{"compound": "NbIrSn", "space_group": "F-43m", "method": "r2SCAN shifted to the HSE06 gap", "long-wavelength refractive index": 4.19, "electronic contribution to the dielectric constant": 17.6, "589 nm refractive index": 5.69, "photon energy at which the direct absorption coefficient reaches 1 μm⁻¹ [eV]": 1.81, "calculated E_onset − E_g [eV]": 0.52, "photon energy at which the direct absorption coefficient reaches 10 μm⁻¹ [eV]": 2.12}
{"compound": "Al2O6SiZn", "space_group": "C2/c", "method": "r2SCAN shifted to the HSE06 gap", "long-wavelength refractive index": 1.52, "electronic contribution to the dielectric constant": 2.31, "589 nm refractive index": 1.53, "optical birefringence (λ → ∞)": 0.048, "birefringence at 589 nm": 0.049, "Abbe number": 65}